indium lutetium oxide (InLu3O6) [Pm, No. 6] by DFT-r2SCAN (remark: doubtful) → harmonic average of the effective mass of holes over crystal directions 1.402 m_0
Mg5Se4Te [I-4m2, No. 119] by DFT-r2SCAN → harmonic average of the effective mass of holes over crystal directions 0.748 m_0
W4S5Se3 [P3m1, No. 156], -2% (0001) biaxial strain by DFT-PBE → harmonic average of the effective mass of holes over crystal directions 1.182 m_0
Hf2TiGeO8 [Cm] by PBEsol+U (remark: doubtful) → harmonic average of the effective mass of holes over crystal directions 4.860 m_0
lanthanum niobate [P-4m2, No. 115] by DFT-r2SCAN (remark: doubtful) → harmonic average of the effective mass of holes over crystal directions 5.934 m_0
LiNa2SbI6 [P4/m, No. 83] by DFT-PBE (remark: doubtful: the gap is so narrow that the bands may be inverted) → harmonic average of the effective mass of holes over crystal directions 0.148 m_0
gallium aluminum oxide (Ga3AlO6) [R3, No. 146], +2% (0001) biaxial strain, out-of-plane dimension fixed by DFT-PBE → harmonic average of the effective mass of holes over crystal directions 1.656 m_0, total energy per atom referenced to zero strain 11.60 meV atom⁻¹, average of the two in-plane principal stresses (tension taken as positive) 9.737 GPa
boron nitride [F-43m, No. 216] by revPBE → harmonic average of the effective mass of holes over crystal directions 0.525 m_0